Relaxed structures from a DFT study of these cases, among others:
- the reaction HF(g) → HF(surface, split or whole) on initially bare Si0.5Ge0.5(100), with buckled dimers (p(2×2)), after adsorbing 0.8 HF per nm²
- the removal of one surface atom as SiF(g) on initially bare Si0.5Ge0.5(100), with buckled dimers (p(2×2)), after adsorbing 0.8 HF per nm²
- the removal of one surface atom as GeH(g) on initially bare Si0.5Ge0.5(100), with buckled dimers (p(2×2)), after adsorbing 0.8 HF per nm²
- the removal of one surface atom as Si(g) on bare Si0.5Ge0.5(100), with buckled dimers (p(2×2))
- the removal of one surface atom as Ge(g) on bare Si0.5Ge0.5(100), with buckled dimers (p(2×2))
- the reaction HF(g) → HF(surface, split or whole) on initially bare Si0.5Ge0.5(100), with buckled dimers (p(2×2)), after adsorbing 1.6 HF per nm²
- the removal of one surface atom as SiF(g) on initially bare Si0.5Ge0.5(100), with buckled dimers (p(2×2)), after adsorbing 1.6 HF per nm²
- the reaction HF(g) → HF(surface, split or whole) on initially bare Si0.5Ge0.5(100), with buckled dimers (p(2×2)), after adsorbing 3.3 HF per nm²

They can include metastable forms and reference structures, such as a clean host or a free molecule. Learned potentials proposed many of the starting structures, and made any amorphous part.

The surface at one coverage (FGe28H17Si28), relaxed in r2SCAN+rVV10 with the first 32 atoms held:
74
Lattice="11.0667 0 0 0 11.0667 0 0 0 29" pbc="T T F"
H 3.598 0.842 2.015
H 9.121 0.841 2.005
H 4.704 1.916 2.021
H 10.257 1.954 2.036
H 0.807 3.582 2.037
H 6.372 3.599 2.016
H 1.93 4.685 2.029
H 7.483 4.721 2.046
H 9.133 6.326 2.044
H 3.584 6.371 2
H 4.724 7.489 2.036
H 10.237 7.505 2.044
H 0.831 9.102 2.049
H 6.342 9.119 2.042
H 1.928 10.234 2.016
H 7.467 10.225 2.018
Ge 2.767 0 2.959
Ge 8.3 0 2.959
Si 0 2.767 2.959
Ge 5.533 2.767 2.959
Ge 2.767 5.533 2.959
Si 8.3 5.533 2.959
Si 0 8.3 2.959
Si 5.533 8.3 2.959
Si 1.383 1.383 4.343
Ge 6.917 1.383 4.343
Si 4.15 4.15 4.343
Ge 9.683 4.15 4.343
Si 1.383 6.917 4.343
Si 6.917 6.917 4.343
Ge 4.15 9.683 4.343
Ge 9.683 9.683 4.343
Si 2.713 2.821 5.672
Si 0.042 5.52 5.7
Ge 5.549 5.514 5.728
Ge 2.768 8.262 5.738
Si 8.248 8.316 5.688
Si 5.54 11.061 5.718
Ge 0.001 0.041 5.761
Ge 8.351 2.719 5.791
Ge 4.099 1.404 6.988
Ge 9.653 6.909 6.98
Si 1.41 9.689 7.038
Si 1.347 4.136 7.133
Si 6.961 4.141 7.068
Ge 4.182 6.908 7.221
Ge 6.9 9.689 7.17
Si 9.729 1.384 7.25
Si 2.739 0.01 8.349
Ge 5.537 2.776 8.414
Si 8.286 5.545 8.375
Ge 11.031 8.348 8.36
Si 0.051 2.762 8.593
Ge 2.736 5.481 8.601
Si 5.555 8.3 8.63
Ge 8.348 11.042 8.661
Si 4.093 9.771 9.81
Si 1.498 1.331 9.855
Ge 9.592 4.158 9.904
Si 7.04 6.908 9.876
Ge 1.346 7.002 9.937
Ge 6.966 1.505 10.034
Ge 4.086 4.014 10.042
Si 9.706 9.526 9.958
Si 4.825 0.748 10.665
Si 6.2 4.869 10.658
Si 10.294 6.279 10.683
Si 0.449 10.622 11.016
Ge 2.245 8.95 11.119
Ge 3.101 2.241 11.529
Ge 8.662 7.883 11.487
Ge 7.869 3.295 11.554
F 0.093 11.053 12.528
H 2.655 8.582 12.552

The surface at one coverage (FGe28H17Si28), relaxed in r2SCAN+rVV10 with the first 32 atoms held:
74
Lattice="11.0667 0 0 0 11.0667 0 0 0 29" pbc="T T F"
H 3.598 0.842 2.015
H 9.121 0.841 2.005
H 4.704 1.916 2.021
H 10.257 1.954 2.036
H 0.807 3.582 2.037
H 6.372 3.599 2.016
H 1.93 4.685 2.029
H 7.483 4.721 2.046
H 9.133 6.326 2.044
H 3.584 6.371 2
H 4.724 7.489 2.036
H 10.237 7.505 2.044
H 0.831 9.102 2.049
H 6.342 9.119 2.042
H 1.928 10.234 2.016
H 7.467 10.225 2.018
Ge 2.767 0 2.959
Ge 8.3 0 2.959
Si 0 2.767 2.959
Ge 5.533 2.767 2.959
Ge 2.767 5.533 2.959
Si 8.3 5.533 2.959
Si 0 8.3 2.959
Si 5.533 8.3 2.959
Si 1.383 1.383 4.343
Ge 6.917 1.383 4.343
Si 4.15 4.15 4.343
Ge 9.683 4.15 4.343
Si 1.383 6.917 4.343
Si 6.917 6.917 4.343
Ge 4.15 9.683 4.343
Ge 9.683 9.683 4.343
Si 2.708 2.827 5.676
Si 0.048 5.517 5.702
Ge 5.545 5.518 5.726
Ge 2.767 8.261 5.743
Si 8.245 8.318 5.684
Si 5.536 11.064 5.722
Ge 0.008 0.035 5.762
Ge 8.348 2.722 5.787
Ge 4.093 1.409 6.992
Ge 9.651 6.913 6.968
Si 6.96 4.147 7.063
Si 1.413 9.689 7.054
Si 9.737 1.385 7.236
Si 1.353 4.139 7.152
Ge 4.172 6.893 7.227
Ge 6.89 9.676 7.172
Ge 5.546 2.776 8.407
Si 8.317 5.522 8.357
Ge 0.015 8.295 8.366
Si 2.767 11.054 8.377
Si 0.032 2.762 8.598
Ge 2.722 5.5 8.64
Si 5.526 8.307 8.636
Ge 8.335 11.062 8.635
Si 6.981 6.836 9.825
Si 1.508 1.359 9.869
Ge 9.596 4.186 9.893
Si 9.732 9.583 9.921
Si 4.035 9.705 9.875
Ge 6.953 1.496 10.03
Ge 4.08 3.994 10.045
Ge 1.365 7.056 9.985
Si 0.737 10.371 10.636
Si 4.835 0.669 10.666
Si 6.214 4.784 10.679
Si 10.581 6.015 11.09
Ge 8.816 7.715 11.129
Ge 3.138 2.209 11.545
Ge 7.913 3.253 11.549
Ge 2.391 8.8 11.495
H 8.382 8.11 12.547
F 10.921 5.604 12.61

The surface at one coverage (F2Ge28H18Si28), relaxed in r2SCAN+rVV10 with the first 32 atoms held:
76
Lattice="11.0667 0 0 0 11.0667 0 0 0 29" pbc="T T F"
H 3.598 0.842 2.015
H 9.121 0.841 2.005
H 4.704 1.916 2.021
H 10.257 1.954 2.036
H 0.807 3.582 2.037
H 6.372 3.599 2.016
H 1.93 4.685 2.029
H 7.483 4.721 2.046
H 9.133 6.326 2.044
H 3.584 6.371 2
H 4.724 7.489 2.036
H 10.237 7.505 2.044
H 0.831 9.102 2.049
H 6.342 9.119 2.042
H 1.928 10.234 2.016
H 7.467 10.225 2.018
Ge 2.767 0 2.959
Ge 8.3 0 2.959
Si 0 2.767 2.959
Ge 5.533 2.767 2.959
Ge 2.767 5.533 2.959
Si 8.3 5.533 2.959
Si 0 8.3 2.959
Si 5.533 8.3 2.959
Si 1.383 1.383 4.343
Ge 6.917 1.383 4.343
Si 4.15 4.15 4.343
Ge 9.683 4.15 4.343
Si 1.383 6.917 4.343
Si 6.917 6.917 4.343
Ge 4.15 9.683 4.343
Ge 9.683 9.683 4.343
Si 2.735 2.802 5.679
Si 0.058 5.506 5.697
Ge 5.522 5.541 5.719
Ge 2.749 8.28 5.746
Si 8.271 8.296 5.694
Si 5.557 11.041 5.709
Ge 11.051 0.056 5.758
Ge 8.327 2.744 5.792
Ge 4.146 1.377 7
Ge 9.694 6.889 7.006
Si 1.397 9.727 7.047
Si 1.362 4.119 7.119
Si 6.935 4.186 7.057
Si 9.699 1.4 7.239
Ge 4.149 6.92 7.229
Ge 6.901 9.658 7.151
Si 2.716 0.045 8.37
Ge 5.507 2.853 8.399
Si 8.227 5.598 8.375
Ge 11.025 8.406 8.394
Si 0.046 2.753 8.567
Ge 2.732 5.453 8.603
Si 5.547 8.298 8.627
Ge 8.337 11.025 8.626
Ge 9.669 4.266 9.828
Si 4.109 9.801 9.797
Ge 6.733 1.293 9.94
Si 1.5 1.383 9.881
Ge 1.198 6.846 9.932
Si 7.035 6.943 9.901
Ge 4.094 3.994 10.03
Si 9.651 9.533 9.985
Ge 7.602 3.391 10.704
Ge 2.086 8.939 10.668
Si 5.943 5.169 11.033
Si 0.386 10.678 10.996
Si 4.756 0.582 11.149
Si 10.289 6.199 11.165
Ge 8.58 7.953 11.534
Ge 3.031 2.322 11.578
H 5.819 5.388 12.505
H 0.259 10.905 12.467
F 5.281 0.011 12.564
F 10.801 5.643 12.589

The surface at one coverage (F4Ge28H20Si28), relaxed in r2SCAN+rVV10 with the first 32 atoms held:
80
Lattice="11.0667 0 0 0 11.0667 0 0 0 29" pbc="T T F"
H 3.598 0.842 2.015
H 9.121 0.841 2.005
H 4.704 1.916 2.021
H 10.257 1.954 2.036
H 0.807 3.582 2.037
H 6.372 3.599 2.016
H 1.93 4.685 2.029
H 7.483 4.721 2.046
H 9.133 6.326 2.044
H 3.584 6.371 2
H 4.724 7.489 2.036
H 10.237 7.505 2.044
H 0.831 9.102 2.049
H 6.342 9.119 2.042
H 1.928 10.234 2.016
H 7.467 10.225 2.018
Ge 2.767 0 2.959
Ge 8.3 0 2.959
Si 0 2.767 2.959
Ge 5.533 2.767 2.959
Ge 2.767 5.533 2.959
Si 8.3 5.533 2.959
Si 0 8.3 2.959
Si 5.533 8.3 2.959
Si 1.383 1.383 4.343
Ge 6.917 1.383 4.343
Si 4.15 4.15 4.343
Ge 9.683 4.15 4.343
Si 1.383 6.917 4.343
Si 6.917 6.917 4.343
Ge 4.15 9.683 4.343
Ge 9.683 9.683 4.343
Si 2.723 2.808 5.675
Si 0.047 5.516 5.703
Ge 5.538 5.529 5.721
Ge 2.756 8.276 5.742
Si 8.257 8.305 5.688
Si 5.546 11.051 5.715
Ge 0.001 0.042 5.761
Ge 8.334 2.739 5.787
Ge 4.116 1.389 6.99
Ge 9.662 6.904 6.99
Si 1.365 4.131 7.131
Si 6.937 4.159 7.064
Si 1.399 9.698 7.06
Si 9.718 1.395 7.226
Ge 4.166 6.915 7.217
Ge 6.904 9.671 7.165
Ge 5.537 2.775 8.377
Si 8.282 5.542 8.364
Ge 11.055 8.323 8.373
Si 2.769 11.057 8.363
Si 0.036 2.765 8.572
Ge 2.73 5.49 8.609
Si 5.538 8.305 8.631
Ge 8.34 11.06 8.631
Si 1.455 1.3 9.821
Si 6.988 6.851 9.844
Si 4.084 9.761 9.837
Ge 6.841 1.435 9.942
Ge 9.637 4.227 9.855
Ge 1.303 6.983 9.934
Si 9.765 9.608 9.917
Ge 4.212 4.079 9.956
Si 4.989 0.46 11.094
Si 6.07 5.072 11.097
Si 10.522 6.057 11.116
Ge 8.79 7.786 11.132
Ge 2.272 8.875 11.133
Si 0.512 10.587 11.054
Ge 3.25 2.18 11.155
Ge 7.784 3.32 11.17
F 5.369 0.009 12.591
H 2.832 2.512 12.592
H 8.184 2.989 12.612
F 5.699 5.526 12.595
F 10.884 5.626 12.622
H 8.376 8.145 12.563
H 2.663 8.541 12.577
F 0.137 11.038 12.554

The surface at one coverage (F6Ge28H22Si28), relaxed in r2SCAN+rVV10 with the first 32 atoms held:
84
Lattice="11.0667 0 0 0 11.0667 0 0 0 29" pbc="T T F"
H 3.598 0.842 2.015
H 9.121 0.841 2.005
H 4.704 1.916 2.021
H 10.257 1.954 2.036
H 0.807 3.582 2.037
H 6.372 3.599 2.016
H 1.93 4.685 2.029
H 7.483 4.721 2.046
H 9.133 6.326 2.044
H 3.584 6.371 2
H 4.724 7.489 2.036
H 10.237 7.505 2.044
H 0.831 9.102 2.049
H 6.342 9.119 2.042
H 1.928 10.234 2.016
H 7.467 10.225 2.018
Ge 2.767 0 2.959
Ge 8.3 0 2.959
Si 0 2.767 2.959
Ge 5.533 2.767 2.959
Ge 2.767 5.533 2.959
Si 8.3 5.533 2.959
Si 0 8.3 2.959
Si 5.533 8.3 2.959
Si 1.383 1.383 4.343
Ge 6.917 1.383 4.343
Si 4.15 4.15 4.343
Ge 9.683 4.15 4.343
Si 1.383 6.917 4.343
Si 6.917 6.917 4.343
Ge 4.15 9.683 4.343
Ge 9.683 9.683 4.343
Si 5.509 0.009 5.713
Si 2.766 2.778 5.679
Si 0.026 5.547 5.701
Ge 5.524 5.543 5.725
Ge 2.754 8.279 5.745
Si 8.291 8.26 5.691
Ge 11.062 0.045 5.763
Ge 8.336 2.739 5.784
Si 1.391 4.151 7.021
Si 6.936 4.171 7.049
Ge 6.873 9.635 7.039
Ge 4.128 1.388 7.114
Ge 9.681 6.9 7.109
Si 1.401 9.706 7.064
Si 9.712 1.397 7.226
Ge 4.152 6.925 7.234
Si 8.243 5.481 8.443
Si 0.095 2.84 8.46
Ge 5.613 2.83 8.465
Ge 0.052 8.372 8.471
Si 2.704 11.028 8.458
Ge 8.231 11.004 8.495
Ge 2.692 5.456 8.56
Si 5.56 8.355 8.581
Si 1.388 1.388 9.821
Si 6.971 6.906 9.831
Ge 4.165 4.096 9.95
Ge 9.675 4.135 9.86
Ge 1.255 6.86 9.946
Ge 9.684 9.679 9.941
Si 4.167 9.807 9.852
Ge 6.905 1.377 9.956
H 3.38 8.97 10.794
H 2.125 7.635 10.939
Si 5.021 0.5 11.142
Si 10.621 0.527 11.061
Si 10.469 5.984 11.145
Ge 3.238 2.191 11.166
Ge 8.842 2.243 11.18
Si 5.609 5.54 11.165
Ge 8.767 7.763 11.181
F 6.561 4.629 12.078
F 4.771 6.445 12.18
H 5.337 0.08 12.536
H 2.827 2.541 12.603
H 8.576 2.608 12.644
F 10.849 5.571 12.649
H 8.338 8.09 12.616
F 1.859 10.447 12.975
Si 0.377 10.989 13.139
F 10.612 9.824 13.81
F 0.44 1.106 14.18

The surface at one coverage (F6Ge28H22Si28), relaxed in r2SCAN+rVV10 with the first 32 atoms held:
84
Lattice="11.0667 0 0 0 11.0667 0 0 0 29" pbc="T T F"
H 3.598 0.842 2.015
H 9.121 0.841 2.005
H 4.704 1.916 2.021
H 10.257 1.954 2.036
H 0.807 3.582 2.037
H 6.372 3.599 2.016
H 1.93 4.685 2.029
H 7.483 4.721 2.046
H 9.133 6.326 2.044
H 3.584 6.371 2
H 4.724 7.489 2.036
H 10.237 7.505 2.044
H 0.831 9.102 2.049
H 6.342 9.119 2.042
H 1.928 10.234 2.016
H 7.467 10.225 2.018
Ge 2.767 0 2.959
Ge 8.3 0 2.959
Si 0 2.767 2.959
Ge 5.533 2.767 2.959
Ge 2.767 5.533 2.959
Si 8.3 5.533 2.959
Si 0 8.3 2.959
Si 5.533 8.3 2.959
Si 1.383 1.383 4.343
Ge 6.917 1.383 4.343
Si 4.15 4.15 4.343
Ge 9.683 4.15 4.343
Si 1.383 6.917 4.343
Si 6.917 6.917 4.343
Ge 4.15 9.683 4.343
Ge 9.683 9.683 4.343
Si 2.728 2.792 5.676
Si 0.046 5.527 5.706
Ge 5.529 5.535 5.719
Ge 2.754 8.277 5.746
Si 8.28 8.294 5.693
Si 5.537 11.05 5.715
Ge 11.065 0.047 5.76
Ge 8.33 2.743 5.786
Ge 4.103 1.368 7.019
Ge 9.698 6.925 7.039
Si 1.366 4.127 7.104
Si 6.928 4.166 7.057
Si 1.402 9.711 7.061
Ge 6.909 9.662 7.134
Si 9.714 1.398 7.224
Ge 4.159 6.916 7.225
Ge 5.527 2.78 8.371
Si 8.278 5.544 8.36
Ge 0.033 8.373 8.438
Si 2.745 11.034 8.413
Si 0.035 2.784 8.555
Ge 2.722 5.457 8.592
Si 5.568 8.305 8.612
Ge 8.312 11.06 8.606
Si 1.453 1.347 9.826
Ge 9.582 4.191 9.841
Si 6.979 6.828 9.843
Si 4.173 9.789 9.829
Ge 6.841 1.453 9.931
Ge 1.273 6.899 9.915
Si 9.719 9.623 9.924
Ge 4.216 4.078 9.955
H 3.335 9.017 10.784
H 2.123 7.677 10.919
Si 5.018 0.494 11.1
Si 6.052 5.075 11.122
Ge 8.743 7.799 11.149
Si 0.068 11.042 11.139
Ge 3.26 2.195 11.175
Ge 7.756 3.314 11.185
Ge 10.476 6.013 11.163
F 10.247 0.92 12.078
F 0.989 10.177 12.12
H 5.706 5.5 12.509
F 5.406 0.04 12.594
H 2.847 2.518 12.614
H 8.169 2.973 12.617
H 8.325 8.159 12.579
F 1.705 5.063 13.256
Si 0.155 5.385 13.3
F 10.503 4.089 13.846
F 11.014 6.522 14.373

The surface at one coverage (F6Ge28H22Si28), relaxed in r2SCAN+rVV10 with the first 32 atoms held:
84
Lattice="11.0667 0 0 0 11.0667 0 0 0 29" pbc="T T F"
H 3.598 0.842 2.015
H 9.121 0.841 2.005
H 4.704 1.916 2.021
H 10.257 1.954 2.036
H 0.807 3.582 2.037
H 6.372 3.599 2.016
H 1.93 4.685 2.029
H 7.483 4.721 2.046
H 9.133 6.326 2.044
H 3.584 6.371 2
H 4.724 7.489 2.036
H 10.237 7.505 2.044
H 0.831 9.102 2.049
H 6.342 9.119 2.042
H 1.928 10.234 2.016
H 7.467 10.225 2.018
Ge 2.767 0 2.959
Ge 8.3 0 2.959
Si 0 2.767 2.959
Ge 5.533 2.767 2.959
Ge 2.767 5.533 2.959
Si 8.3 5.533 2.959
Si 0 8.3 2.959
Si 5.533 8.3 2.959
Si 1.383 1.383 4.343
Ge 6.917 1.383 4.343
Si 4.15 4.15 4.343
Ge 9.683 4.15 4.343
Si 1.383 6.917 4.343
Si 6.917 6.917 4.343
Ge 4.15 9.683 4.343
Ge 9.683 9.683 4.343
Si 2.729 2.792 5.675
Si 0.042 5.529 5.705
Ge 5.527 5.539 5.719
Ge 2.752 8.277 5.744
Si 8.281 8.293 5.694
Si 5.537 11.052 5.714
Ge 11.064 0.043 5.763
Ge 8.335 2.741 5.783
Ge 4.104 1.37 7.021
Si 6.94 4.175 7.045
Ge 9.698 6.926 7.045
Si 1.361 4.126 7.098
Si 1.397 9.7 7.065
Ge 6.909 9.664 7.13
Si 9.713 1.397 7.227
Ge 4.154 6.919 7.228
Ge 5.555 2.779 8.354
Si 8.281 5.54 8.366
Si 2.745 11.025 8.407
Ge 0.043 8.356 8.456
Si 0.032 2.791 8.556
Ge 2.705 5.463 8.588
Si 5.563 8.315 8.608
Ge 8.314 11.053 8.607
Si 1.446 1.337 9.812
Si 6.981 6.846 9.837
Si 4.169 9.796 9.834
Ge 6.84 1.447 9.927
Ge 4.225 4.082 9.915
Ge 9.592 4.2 9.856
Si 9.718 9.616 9.925
Ge 1.269 6.88 9.957
H 3.336 9.004 10.773
H 2.147 7.671 10.925
Si 5.029 0.483 11.114
Ge 3.279 2.184 11.13
Si 6.061 5.066 11.088
Si 0.064 11.039 11.14
Ge 7.765 3.303 11.176
Ge 10.472 6.004 11.208
Ge 8.749 7.793 11.153
F 10.239 0.921 12.072
F 0.988 10.184 12.125
H 5.368 0.083 12.509
H 8.157 2.983 12.622
F 5.663 5.51 12.583
H 10.801 5.606 12.647
H 8.299 8.177 12.567
Si 2.672 2.822 13.304
F 1.992 4.25 13.298
F 1.642 1.825 13.964
F 3.928 2.906 14.254

The surface at one coverage (F8Ge28H24Si28), relaxed in r2SCAN+rVV10 with the first 32 atoms held:
88
Lattice="11.0667 0 0 0 11.0667 0 0 0 29" pbc="T T F"
H 3.598 0.842 2.015
H 9.121 0.841 2.005
H 4.704 1.916 2.021
H 10.257 1.954 2.036
H 0.807 3.582 2.037
H 6.372 3.599 2.016
H 1.93 4.685 2.029
H 7.483 4.721 2.046
H 9.133 6.326 2.044
H 3.584 6.371 2
H 4.724 7.489 2.036
H 10.237 7.505 2.044
H 0.831 9.102 2.049
H 6.342 9.119 2.042
H 1.928 10.234 2.016
H 7.467 10.225 2.018
Ge 2.767 0 2.959
Ge 8.3 0 2.959
Si 0 2.767 2.959
Ge 5.533 2.767 2.959
Ge 2.767 5.533 2.959
Si 8.3 5.533 2.959
Si 0 8.3 2.959
Si 5.533 8.3 2.959
Si 1.383 1.383 4.343
Ge 6.917 1.383 4.343
Si 4.15 4.15 4.343
Ge 9.683 4.15 4.343
Si 1.383 6.917 4.343
Si 6.917 6.917 4.343
Ge 4.15 9.683 4.343
Ge 9.683 9.683 4.343
Si 5.5 0.029 5.715
Si 2.765 2.784 5.683
Si 0.054 5.535 5.693
Ge 5.558 5.516 5.728
Si 8.297 8.26 5.686
Ge 8.275 2.768 5.78
Ge 2.727 8.31 5.755
Ge 0.025 11.065 5.759
Si 1.417 4.157 7.04
Ge 6.874 9.653 7.01
Ge 4.125 1.417 7.145
Si 9.675 1.369 7.082
Ge 4.184 6.947 7.138
Ge 9.722 6.9 7.08
Si 6.92 4.175 7.173
Si 1.398 9.697 7.185
Si 0.004 2.764 8.299
Ge 8.266 11.02 8.414
Si 2.733 0.019 8.544
Ge 2.782 5.537 8.502
Si 8.343 5.52 8.462
Si 5.556 8.35 8.5
Ge 5.542 2.828 8.628
Ge 0.012 8.304 8.578
Si 6.995 6.949 9.728
Si 1.226 1.407 9.757
Ge 9.735 4.06 9.802
Si 4.179 9.737 9.845
Ge 6.98 1.341 9.93
Ge 9.6 9.682 9.941
Ge 1.313 6.776 9.979
Ge 4.004 4.121 10.07
H 6.093 5.942 10.342
H 3.378 8.898 10.771
Si 10.567 0.492 11.049
H 2.16 7.58 10.967
Si 0.405 4.921 11.149
Si 5.423 0.111 11.193
Ge 8.858 2.241 11.164
Ge 2.059 3.129 11.156
Ge 8.394 8.059 11.295
H 9.466 7.064 11.752
F 4.434 1.174 11.869
Si 4.839 5.207 12.025
F 4.706 6.787 12.097
F 6.316 4.803 12.443
F 6.098 10.426 12.424
H 11.042 5.245 12.537
H 7.694 8.632 12.513
H 2.333 2.66 12.582
H 8.55 2.657 12.605
F 1.852 10.33 12.857
Si 0.393 10.903 13.083
F 3.932 4.711 13.227
F 10.613 9.737 13.735
F 0.504 0.986 14.157

The surface at one coverage (F8Ge28H24Si28), relaxed in r2SCAN+rVV10 with the first 32 atoms held:
88
Lattice="11.0667 0 0 0 11.0667 0 0 0 29" pbc="T T F"
H 3.598 0.842 2.015
H 9.121 0.841 2.005
H 4.704 1.916 2.021
H 10.257 1.954 2.036
H 0.807 3.582 2.037
H 6.372 3.599 2.016
H 1.93 4.685 2.029
H 7.483 4.721 2.046
H 9.133 6.326 2.044
H 3.584 6.371 2
H 4.724 7.489 2.036
H 10.237 7.505 2.044
H 0.831 9.102 2.049
H 6.342 9.119 2.042
H 1.928 10.234 2.016
H 7.467 10.225 2.018
Ge 2.767 0 2.959
Ge 8.3 0 2.959
Si 0 2.767 2.959
Ge 5.533 2.767 2.959
Ge 2.767 5.533 2.959
Si 8.3 5.533 2.959
Si 0 8.3 2.959
Si 5.533 8.3 2.959
Si 1.383 1.383 4.343
Ge 6.917 1.383 4.343
Si 4.15 4.15 4.343
Ge 9.683 4.15 4.343
Si 1.383 6.917 4.343
Si 6.917 6.917 4.343
Ge 4.15 9.683 4.343
Ge 9.683 9.683 4.343
Si 2.727 2.8 5.673
Si 0.048 5.528 5.697
Ge 5.54 5.522 5.717
Ge 2.757 8.287 5.744
Si 8.28 8.295 5.693
Si 5.531 11.047 5.72
Ge 11.048 0.054 5.766
Ge 8.331 2.738 5.78
Ge 4.099 1.38 7.014
Ge 9.705 6.92 7.027
Si 1.36 4.135 7.103
Si 6.944 4.151 7.063
Si 1.397 9.724 7.054
Ge 6.902 9.654 7.138
Si 9.685 1.4 7.246
Ge 4.164 6.905 7.199
Si 2.672 0.056 8.397
Ge 5.538 2.762 8.37
Si 8.336 5.499 8.352
Ge 0.043 8.367 8.415
Si 0.015 2.808 8.552
Ge 2.72 5.486 8.572
Si 5.654 8.184 8.576
Ge 8.267 11.054 8.635
H 3.518 10.297 9.298
H 4.875 8.992 9.55
Si 1.403 1.393 9.833
Si 7.05 6.763 9.816
Ge 4.236 4.113 9.896
Ge 9.63 4.21 9.88
Ge 1.352 6.981 9.923
Si 9.727 9.62 9.888
Ge 6.751 1.411 9.985
H 2.277 7.872 10.77
Si 6.077 5.057 11.109
Ge 8.796 7.778 11.106
Si 0.027 11.059 11.137
Ge 3.187 2.314 11.163
Ge 7.771 3.289 11.173
Ge 10.574 6.043 11.194
Si 5.01 0.761 11.536
H 4.541 10.423 11.452
F 10.14 0.896 12.047
F 0.959 10.238 12.141
H 5.712 5.503 12.484
H 8.166 2.965 12.617
H 10.876 5.664 12.646
H 5.514 1.037 12.906
F 2.504 4.878 13.038
Si 2.361 3.303 13.131
F 6.876 9.516 13.074
Si 8.086 8.504 13.217
F 0.822 3.011 13.337
F 9.236 9.27 13.978
F 7.597 7.329 14.148
F 3.113 2.854 14.441
